First-principles data

According to LAK on r2SCAN+rVV10 geometries, 2H-stacked WSe2 (P63/mmc) in which niobium substitutes for 2% of the tungsten atoms (impurity density 3.2×10²⁰ cm⁻³) (bulk layered structure, periodically repeated neutral impurities, r2SCAN+rVV10 lattice of the pure host, spin-orbit coupling not included) (remark: the same calculation in HSE06 missed its lab check) has an optical mass for E ∥ c in the rigid-band model of the undoped crystal at matched hole density of 0.886 m_e and a rigid-band basal-plane (⊥ c) hole optical mass of the dopant-free host at the same carrier concentration of 0.801 m_e.
At the LAK on r2SCAN geometries level, Si3Ge (space group P-4m2) in which Te replaces 2.08% of the Si atoms (7.5×10²⁰ cm⁻³) (ordered alloy, periodic array of neutral dopants, site beside 2 Si and 2 Ge, at the undoped r2SCAN lattice, site symmetry mm2, no spin-orbit coupling) (remark: the same calculation in HSE06 missed its lab check; another form is close in energy, and other methods may prefer it) shows an optical effective mass along the c axis (undoped host, rigid bands, same electron concentration) of 0.508 m_e and an optical effective mass perpendicular to the c axis (undoped host, rigid bands, same electron concentration) of 0.457 m_e.
At the DFT (r2SCAN) level, 4H-SiC (space group P6₃mc) with 1.56% of the Si atoms replaced by As (7.6×10²⁰ cm⁻³) (periodic neutral impurity centers of 3m symmetry, pseudo-cubic site with a first shell of 4 C, pristine r2SCAN lattice vectors, non-SOC calculation) (remark: the same calculation in HSE06 missed its lab check; another form is close in energy, and other methods may prefer it) shows an optical effective mass along the c axis (undoped host, rigid bands, same electron concentration) of 0.556 m_e and an optical effective mass perpendicular to the c axis (undoped host, rigid bands, same electron concentration) of 0.375 m_e.
At the TASK on r2SCAN geometries level, Ge-site P-doped Si3Ge (P-4m2, P/(P+Ge) = 3.12%, N_P = 3.8×10²⁰ cm⁻³) (atomically ordered alloy, neutral dopants on a regular lattice, r2SCAN cell of the dopant-free crystal, SOC off) (remark: the same calculation in HSE06 missed its lab check) shows an optical effective mass along the c axis (undoped host, rigid bands, same electron concentration) of 0.345 m_e and an optical effective mass perpendicular to the c axis (undoped host, rigid bands, same electron concentration) of 0.496 m_e.
According to DFT (r2SCAN), SnO2 (P42/mnm) heavily doped with P to 1.1×10²¹ cm⁻³ (4.17% substitution of Sn) (neutral dopants in a periodic supercell, undoped r2SCAN lattice parameters, without SOC) (remark: the same calculation in HSE06 missed its lab check) has an optical effective mass along the c axis (undoped host, rigid bands, same electron concentration) of 0.356 m_e and an optical effective mass perpendicular to the c axis (undoped host, rigid bands, same electron concentration) of 0.435 m_e.
At the DFT (r2SCAN) level, Si3Ge (P-4m2) containing 1.5×10²¹ Sb atoms/cm³ in place of 12.5% of the Ge atoms (atomically ordered alloy, neutral dopants on a regular lattice, r2SCAN cell of the dopant-free crystal, SOC off) (remark: the same calculation in HSE06 missed its lab check) shows an optical effective mass along the c axis (undoped host, rigid bands, same electron concentration) of 0.491 m_e and an optical effective mass perpendicular to the c axis (undoped host, rigid bands, same electron concentration) of 0.447 m_e.
At the LAK on r2SCAN+rVV10 geometries level, 2H-stacked WS2 (P63/mmc) in which nitrogen substitutes for 2.08% of the sulfur atoms (impurity density 7.7×10²⁰ cm⁻³) (bulk layered structure, periodically repeated neutral impurities, r2SCAN+rVV10 lattice of the pure host, spin-orbit coupling not included) (remark: the same calculation in HSE06 missed its lab check) shows an optical mass for E ∥ c in the rigid-band model of the undoped crystal at matched hole density of 0.933 m_e and a rigid-band basal-plane (⊥ c) hole optical mass of the dopant-free host at the same carrier concentration of 0.716 m_e.
At the TASK on r2SCAN geometries level, InGaZnO4 (R3m) with Lu on 6.25% of the Zn sites (7.7×10²⁰ cm⁻³) (crystal with Ga and Zn in separate layers, periodic array of neutral dopants, at the undoped r2SCAN lattice, no spin-orbit coupling) (remark: the same calculation in HSE06 missed its lab check) shows an optical effective mass along the c axis (undoped host, rigid bands, same electron concentration) of 0.414 m_e and an optical effective mass perpendicular to the c axis (undoped host, rigid bands, same electron concentration) of 0.396 m_e.
According to DFT (r2SCAN), hexagonal GaN (P63mc) in which Be substitutes for 1.39% of the Ga (dopant concentration 6.1×10²⁰ cm⁻³) (neutral dopants in a periodic supercell, undoped r2SCAN lattice parameters, without SOC) (remark: the same calculation in HSE06 missed its lab check) has an optical mass for E ∥ c in the rigid-band model of the undoped crystal at matched hole density of 1.53 m_e and a rigid-band basal-plane (⊥ c) hole optical mass of the dopant-free host at the same carrier concentration of 1.45 m_e.
At the r2SCAN on r2SCAN+rVV10 geometries level, 2H-MoSe2:Re (P63/mmc, 12.5% Mo-site substitution, [Re] = 2.0×10²¹ cm⁻³) (bulk layered structure, periodically repeated neutral impurities, r2SCAN+rVV10 lattice of the pure host, spin-orbit coupling not included) (remark: the same calculation in HSE06 missed its lab check) shows an optical effective mass along the c axis (undoped host, rigid bands, same electron concentration) of 0.777 m_e and an optical effective mass perpendicular to the c axis (undoped host, rigid bands, same electron concentration) of 0.782 m_e.
At the TASK on r2SCAN geometries level, Nb-substituted SnO2 (P42/mnm, 2.08% of the Sn sublattice, dopant concentration 5.7×10²⁰ cm⁻³) (neutral dopants in a periodic supercell, undoped r2SCAN lattice parameters, without SOC) (remark: the same calculation in HSE06 missed its lab check; dopant states pin the Fermi level, so the carrier count is an estimate) shows an optical effective mass along the c axis (undoped host, rigid bands, same electron concentration) of 0.298 m_e and an optical effective mass perpendicular to the c axis (undoped host, rigid bands, same electron concentration) of 0.361 m_e.
According to DFT (r2SCAN), 4H-SiC (P63mc) with a substitutional B concentration of 3.0×10²¹/cm³ (6.25% of Si lattice sites) (ordered neutral h-site dopants, 4 C neighbors, undoped-host lattice (r2SCAN), site sym. 3m, w/o SOC) (remark: the same calculation in HSE06 missed its lab check; another form is close in energy, and other methods may prefer it) has an optical mass for E ∥ c in the rigid-band model of the undoped crystal at matched hole density of 1.08 m_e and a rigid-band basal-plane (⊥ c) hole optical mass of the dopant-free host at the same carrier concentration of 1.16 m_e.
According to LAK on r2SCAN geometries, hexagonal GaN (P63mc) in which Sn substitutes for 1.39% of the Ga (dopant concentration 6.1×10²⁰ cm⁻³) (neutral dopants in a periodic supercell, undoped r2SCAN lattice parameters, without SOC) (remark: the same calculation in HSE06 missed its lab check) has an optical effective mass along the c axis (undoped host, rigid bands, same electron concentration) of 0.346 m_e and an optical effective mass perpendicular to the c axis (undoped host, rigid bands, same electron concentration) of 0.388 m_e.
At the LAK on r2SCAN geometries level, InGaZnO4 (R3m) with Sn on 4% of the Ga sites (4.9×10²⁰ cm⁻³) (crystal with Ga and Zn in separate layers, periodic array of neutral dopants, at the undoped r2SCAN lattice, no spin-orbit coupling) (remark: the same calculation in HSE06 missed its lab check) shows an optical effective mass along the c axis (undoped host, rigid bands, same electron concentration) of 0.361 m_e and an optical effective mass perpendicular to the c axis (undoped host, rigid bands, same electron concentration) of 0.358 m_e.
According to HSE06 on r2SCAN geometries, Si3Ge (space group P-4m2) in which Bi replaces 2.08% of the Si atoms (7.5×10²⁰ cm⁻³) (ordered alloy, periodic array of neutral dopants, site beside 2 Si and 2 Ge, at the undoped r2SCAN lattice, site symmetry mm2, no spin-orbit coupling) (remark: this method missed its lab check; another form is close in energy, and other methods may prefer it) has an optical effective mass along the c axis (undoped host, rigid bands, same electron concentration) of 0.414 m_e and an optical effective mass perpendicular to the c axis (undoped host, rigid bands, same electron concentration) of 0.443 m_e.
At the HSE06 on r2SCAN geometries level, InGaZnO4 (R3m) with Al on 25% of the Zn sites (3.1×10²¹ cm⁻³) (crystal with Ga and Zn in separate layers, periodic array of neutral dopants, at the undoped r2SCAN lattice, no spin-orbit coupling) (remark: this method missed its lab check) shows an optical effective mass along the c axis (undoped host, rigid bands, same electron concentration) of 1.05 m_e and an optical effective mass perpendicular to the c axis (undoped host, rigid bands, same electron concentration) of 0.532 m_e.
According to LAK on r2SCAN geometries, InGaZnO4 (R3m) with [Hf_Ga] = 7.7×10²⁰ cm⁻³ (6.25% of all Ga sites) (host crystal with unmixed Ga and Zn layers at its undoped r2SCAN lattice constants, regularly spaced neutral dopants, without spin-orbit effects) (remark: the same calculation in HSE06 missed its lab check) has an optical effective mass along the c axis (undoped host, rigid bands, same electron concentration) of 0.400 m_e and an optical effective mass perpendicular to the c axis (undoped host, rigid bands, same electron concentration) of 0.391 m_e.
According to HSE06 on r2SCAN+rVV10 geometries, 2H-WS2 (P63/mmc) with P on 2.08% of the S sites (7.7×10²⁰ cm⁻³) (bulk layered crystal, periodic array of neutral dopants, at the undoped r2SCAN+rVV10 lattice, no spin-orbit coupling) (remark: this method missed its lab check) has an optical mass for E ∥ c in the rigid-band model of the undoped crystal at matched hole density of 0.889 m_e and a rigid-band basal-plane (⊥ c) hole optical mass of the dopant-free host at the same carrier concentration of 0.682 m_e.
According to HSE06 on r2SCAN+rVV10 geometries, 2H-stacked MoS2 (P63/mmc) in which tantalum substitutes for 4.17% of the molybdenum atoms (impurity density 7.7×10²⁰ cm⁻³) (bulk layered structure, periodically repeated neutral impurities, r2SCAN+rVV10 lattice of the pure host, spin-orbit coupling not included) (remark: this method missed its lab check) has an optical mass for E ∥ c in the rigid-band model of the undoped crystal at matched hole density of 0.991 m_e and a rigid-band basal-plane (⊥ c) hole optical mass of the dopant-free host at the same carrier concentration of 0.732 m_e.
According to DFT (r2SCAN), Zn-site-doped ZnO (P63mc, [Hf]/([Hf]+[Zn]) = 6.25%, N_Hf = 2.6×10²¹ cm⁻³) (neutral dopants in a periodic supercell, undoped r2SCAN lattice parameters, without SOC) (remark: the same calculation in HSE06 missed its lab check) has an optical effective mass along the c axis (undoped host, rigid bands, same electron concentration) of 0.676 m_e and an optical effective mass perpendicular to the c axis (undoped host, rigid bands, same electron concentration) of 0.722 m_e.
At the TASK on r2SCAN geometries level, InGaZnO4 (R3m) with [Sn_In] = 4.9×10²⁰ cm⁻³ (4% of all In sites) (host crystal with unmixed Ga and Zn layers at its undoped r2SCAN lattice constants, regularly spaced neutral dopants, without spin-orbit effects) (remark: the same calculation in HSE06 missed its lab check) shows an optical effective mass along the c axis (undoped host, rigid bands, same electron concentration) of 0.376 m_e and an optical effective mass perpendicular to the c axis (undoped host, rigid bands, same electron concentration) of 0.366 m_e.
According to LAK on r2SCAN geometries, Ti-substituted InGaZnO4 (R3m, 25% of the Ga sublattice, 3.1×10²¹ cm⁻³) (host crystal with unmixed Ga and Zn layers at its undoped r2SCAN lattice constants, regularly spaced neutral dopants, without spin-orbit effects) (remark: the same calculation in HSE06 missed its lab check; dopant states pin the Fermi level, so the carrier count is an estimate) has an optical effective mass along the c axis (undoped host, rigid bands, same electron concentration) of 0.788 m_e and an optical effective mass perpendicular to the c axis (undoped host, rigid bands, same electron concentration) of 0.480 m_e.
According to LAK on r2SCAN geometries, InGaZnO4 (R3m) with [Hf_Zn] = 7.7×10²⁰ cm⁻³ (6.25% of all Zn sites) (host crystal with unmixed Ga and Zn layers at its undoped r2SCAN lattice constants, regularly spaced neutral dopants, without spin-orbit effects) (remark: the same calculation in HSE06 missed its lab check) has an optical effective mass along the c axis (undoped host, rigid bands, same electron concentration) of 0.604 m_e and an optical effective mass perpendicular to the c axis (undoped host, rigid bands, same electron concentration) of 0.456 m_e.
According to TASK on r2SCAN geometries, hexagonal ZnO (P63mc) in which Hf substitutes for 2.08% of the Zn (dopant concentration 8.8×10²⁰ cm⁻³) (neutral dopants in a periodic supercell, undoped r2SCAN lattice parameters, without SOC) (remark: the same calculation in HSE06 missed its lab check) has an optical effective mass along the c axis (undoped host, rigid bands, same electron concentration) of 0.491 m_e and an optical effective mass perpendicular to the c axis (undoped host, rigid bands, same electron concentration) of 0.513 m_e.
According to LAK on r2SCAN+rVV10 geometries, 2H-stacked WSe2 (P63/mmc) in which vanadium substitutes for 3.12% of the tungsten atoms (impurity density 5.0×10²⁰ cm⁻³) (bulk layered structure, periodically repeated neutral impurities, r2SCAN+rVV10 lattice of the pure host, spin-orbit coupling not included) (remark: the same calculation in HSE06 missed its lab check) has an optical mass for E ∥ c in the rigid-band model of the undoped crystal at matched hole density of 1.08 m_e and a rigid-band basal-plane (⊥ c) hole optical mass of the dopant-free host at the same carrier concentration of 0.754 m_e.
At the LAK on r2SCAN geometries level, 4H-SiC (space group P6₃mc) with 1.56% of the Si atoms replaced by B (7.6×10²⁰ cm⁻³) (ordered neutral h-site dopants, 4 C neighbors, undoped-host lattice (r2SCAN), site sym. 3m, w/o SOC) (remark: the same calculation in HSE06 missed its lab check; another form is close in energy, and other methods may prefer it) shows an optical mass for E ∥ c in the rigid-band model of the undoped crystal at matched hole density of 1.04 m_e and a rigid-band basal-plane (⊥ c) hole optical mass of the dopant-free host at the same carrier concentration of 1.12 m_e.
According to LAK on r2SCAN geometries, 4H-SiC (P63mc) with a substitutional Sb concentration of 1.3×10²¹/cm³ (2.78% of Si lattice sites) (periodic neutral impurity centers of 3m symmetry, pseudo-cubic site with a first shell of 4 C, pristine r2SCAN lattice vectors, non-SOC calculation) (remark: the same calculation in HSE06 missed its lab check; another form is close in energy, and other methods may prefer it) has an optical effective mass along the c axis (undoped host, rigid bands, same electron concentration) of 0.707 m_e and an optical effective mass perpendicular to the c axis (undoped host, rigid bands, same electron concentration) of 0.387 m_e.
According to LAK on r2SCAN geometries, SnO2 (P42/mnm) with F on 1.56% of the O sites (8.6×10²⁰ cm⁻³) (periodic array of neutral dopants, at the undoped r2SCAN lattice, no spin-orbit coupling) (remark: the same calculation in HSE06 missed its lab check) has an optical effective mass along the c axis (undoped host, rigid bands, same electron concentration) of 0.335 m_e and an optical effective mass perpendicular to the c axis (undoped host, rigid bands, same electron concentration) of 0.409 m_e.